First-principles data

Q: What does HSE06 with spin–orbit coupling give for ZnxCd1−xTe (x = 0.8125)/ZnTe on a (001) ZnTe substrate?
A: The conduction-band offset (ZnTe minus Zn0.8125Cd0.1875Te) is 0.152 eV, the valence-band offset (Zn0.8125Cd0.1875Te minus ZnTe) is 0.043 eV, the calculated E_g(Zn0.8125Cd0.1875Te) is 1.794 eV and the calculated E_g(ZnTe) is 1.989 eV.

Task: estimate the r²SCAN+rVV10 result for the interface between Ag(001) and Mo2N(001).
Answer: ideal work of separation (W_sep) 2.23 J m⁻², work of adhesion (lesser of the work of separation and twice the metal surface energy) 2.23 J m⁻², contact angle 44 ° and equilibrium interface separation d_eq 2.40 Å

Task: estimate the r²SCAN+rVV10 with HSE06 band edges result for GeSe(001) on LaTaO4(001).
Answer: valence-band offset (GeSe minus LaTaO4) 3.13 eV and conduction-band offset (GeSe minus LaTaO4) -0.54 eV

Task: estimate the r²SCAN+rVV10 with HSE06 band edges result for a vertical WSeS/ZrSeS heterostructure of monolayers (remark: this method failed a lab check: barrier for holes).
Answer: valence-band offset (ZrSeS minus WSeS) -0.329 eV

Q: What does r²SCAN with HSE06 band edges give for VRh3 on an InP(100) substrate (remark: this method failed its lab check)?
A: The Schottky barrier height for electrons is 0.49 eV and the Schottky barrier height for holes is 0.84 eV.

Task: estimate the r²SCAN+rVV10 result for Cu(111) on NaF(001) (rock salt structure).
Answer: equilibrium interface separation d_eq 2.64 Å

Task: estimate the HSE result for N in place of Ge or Si at the interface of Ge on Si0.25Ge0.75(001) (1.59×10¹⁴ per cm²) (remark: another sort of site lies lower; the alloy is an ordered stand-in).
Answer: energy difference ΔE (Ge site in the bulk-like region of Si0.25Ge0.75 minus main interfacial site) 0.00 eV, relative energy of the interface interstitial (main interface site as zero) -1.05 eV, substitutional impurity energy on the germanium site in the second atomic plane of Si0.25Ge0.75, referenced to the principal interface site 0.02 eV, ΔE vs. main interface site (Ge site, Si0.25Ge0.75 atomic layer 1) 0.00 eV and ΔE vs. main interface site (Ge site, Ge interior) 0.15 eV

Q: What does r²SCAN+rVV10 give for LaMg3(111)/BaAl2O4(0001)?
A: The minimum interfacial distance is 2.60 Å and the interface dipole is 0.34 eV.

Task: estimate the r²SCAN result for BaSi6 on an AlN(000-1) substrate.
Answer: energy per unit interface area 1.27 J m⁻²

Q: What does r²SCAN+rVV10 give for Ia-3 In2O3(110) on Pnma GdAlO3(100)?
A: The separation work is 1.91 J m⁻², the minimum interfacial distance is 2.09 Å and the interface dipole is 0.07 eV.

Task: estimate the a dielectric-dependent hybrid with spin–orbit coupling result for LaAl0.5Y0.5O3/KNbO3 on LaAl0.5Y0.5O3(001).
Answer: valence-band offset (LaAl0.5Y0.5O3 minus KNbO3) -0.207 eV, calculated E_g(LaAl0.5Y0.5O3) 6.715 eV and calculated E_g(KNbO3) 2.857 eV

Task: estimate the r²SCAN+rVV10 result for LaOBr(001)/Ta(110) (remark: an idealized interface; this method failed its lab check).
Answer: inverse interfacial capacitance density including ionic relaxation -1.2 m²/F and relaxed-ion interfacial contribution to the equivalent oxide thickness -0.4 Å

Q: What does r²SCAN with HSE06 band edges give for TaB on InAlP2(001) (remark: this method failed its lab check)?
A: The Schottky barrier height for electrons is 1.24 eV and the Schottky barrier height for holes is 1.00 eV.

Task: estimate the r²SCAN+rVV10 with HSE06 band edges result for a ThN(100) contact to rhombohedral GeTe(11-20) (remark: this method failed a lab check: a barrier's change between two metals on one substrate).
Answer: Schottky barrier height for electrons 0.55 eV

Task: estimate the r²SCAN with hybrid band edges result for amorphous Ba2Ga2O5 on GaN (remark: a learned potential made the glass; this method failed a lab check: barrier for electrons).
Answer: conduction-band offset (Ba2Ga2O5 minus GaN) 1.422 eV

Q: What does r²SCAN with HSE06's opening give for a-SiO2/largely crystalline HfO2 with a mixed DyO_x–NdO_x layer (50% Dy, 50% Nd) (remark: a learned potential made the glass; 4f levels left out)?
A: The calculated slab energy gap (E_c − E_v) is 5.003 eV.